Calculated properties

According to DFT-PBEsol, substitutional tin on the gallium site (Sn<sub>Ga</sub>) in Y<sub>3</sub>GaS<sub>6</sub> (#36) (site fraction 1/4) has a net spin magnetic moment per cell of 1 Bohr magnetons and a maximum local spin moment of 0.191 Bohr magnetons.
At the WC level, a neutral missing aluminum atom (V<sub>Al</sub>) (site 1 of 3) in Ga<sub>3</sub>Al<sub>3</sub>N<sub>2</sub>P<sub>4</sub> (#6) (24 atoms per supercell) (remark: doubtful: the moment doesn't fit the electron count, so bands are partly filled on this k-mesh) shows a net spin magnetic moment per cell of 1.541 Bohr magnetons and a maximum local spin moment of 0.147 Bohr magnetons.
At the DFT-PBEsol level, substitutional cadmium on the vanadium site (Cd<sub>V</sub>) in TaVO<sub>5</sub> (#62) (site fraction 1/4) shows a net spin magnetic moment per cell of 3 Bohr magnetons and a maximum local spin moment of 0.929 Bohr magnetons.
According to r²SCAN+rVV10, substitutional hydrogen on the oxygen site (H<sub>O</sub>) (site 2 of 2) in a sheet of MoO<sub>2</sub>Cl<sub>2</sub> (site fraction 1/8) has a net spin magnetic moment per cell of 1 Bohr magnetons.
According to DFT-r2SCAN, substitutional cobalt on the manganese site (Co<sub>Mn</sub>) (site 1 of 2) in BiInMn<sub>2</sub>O<sub>6</sub> (#146) (site fraction 1/8) (remark: doubtful: the run may have ended in a false, metastable or unconverged electronic or spin state) has a net spin magnetic moment per cell of 28 Bohr magnetons.
According to DFT-PBEsol, neutral interstitial fluorine (F<sub>i</sub>) in ferroelectric LiNbO<sub>3</sub> (#161) (40 atoms per supercell) has a net spin magnetic moment per cell of 1 Bohr magnetons and a maximum local spin moment of 0.378 Bohr magnetons.
According to DFT-HSE06, substitutional bismuth on the tellurium site (Bi<sub>Te</sub>) in Cd<sub>2</sub>HgS<sub>2</sub>Te (#119) (site fraction 1/5) (remark: doubtful) has a net spin magnetic moment per cell of 1 Bohr magnetons.
At the PBEsol+U level, Zr substituting for Am in RbAmCO5 (P63/mmc) (16.7% Zr) shows a net spin magnetic moment per cell of 19 Bohr magnetons and a maximum local spin moment of 3.365 Bohr magnetons.
According to DFT-r2SCAN, substitutional titanium on the scandium site (Ti<sub>Sc</sub>) in MgScCrS<sub>4</sub> (#74) (site fraction 1/4) has a net spin magnetic moment per cell of 13 Bohr magnetons and a maximum local spin moment of 2.931 Bohr magnetons.
According to DFT-r2SCAN, Ag substituting for Sn in Ba2CaSnSe4 (P2/m) (1 in 4) (remark: doubtful) has a net spin magnetic moment per cell of 1 Bohr magnetons.
According to DFT-r2SCAN, substitutional germanium on the arsenic site (Ge<sub>As</sub>) (site 3 of 6) in GaAl<sub>3</sub>B<sub>2</sub>As<sub>6</sub> (#156) (site fraction 1/24) (remark: doubtful: the moment doesn't fit the electron count, so bands are partly filled on this k-mesh) has a net spin magnetic moment per cell of 0.552 Bohr magnetons and a maximum local spin moment of 0.115 Bohr magnetons.
At the DFT-PBEsol level, substitutional cadmium on the lithium site (Cd<sub>Li</sub>) in LiBa<sub>2</sub>CuP<sub>2</sub> (#187) (site fraction 1/4) (remark: doubtful) shows a net spin magnetic moment per cell of 0.107 Bohr magnetons and a maximum local spin moment of 0.004 Bohr magnetons.
According to r²SCAN+rVV10, a neutral missing oxygen atom (Va<sub>O</sub>) (site 3 of 4) in MgMnVP<sub>2</sub>O<sub>8</sub>F<sub>2</sub> (#2) (30 atoms per supercell) has a net spin magnetic moment per cell of 12 Bohr magnetons and a maximum local spin moment of 3.903 Bohr magnetons.
According to r²SCAN+D3(BJ), substitutional indium on the tungsten site (In<sub>W</sub>) in WMoSe<sub>3</sub>Te (#164) (16.7% In-doped) (remark: doubtful) has a net spin magnetic moment per cell of 0.090 Bohr magnetons and a maximum local spin moment of 0.025 Bohr magnetons.
According to DFT-r2SCAN, neutral interstitial phosphorus (P<sub>i</sub>) in CsCaP (#129) (48 atoms per supercell) has a net spin magnetic moment per cell of 1 Bohr magnetons and a maximum local spin moment of 0.195 Bohr magnetons.
At the DFT (LDA) level, substitutional selenium on the copper site (Se<sub>Cu</sub>) in Cu<sub>2</sub>CdSiS<sub>4</sub> (#31) (site fraction 1/8) (remark: doubtful: the moment doesn't fit the electron count, so bands are partly filled on this k-mesh) shows a net spin magnetic moment per cell of 0.798 Bohr magnetons and a maximum local spin moment of 0.124 Bohr magnetons.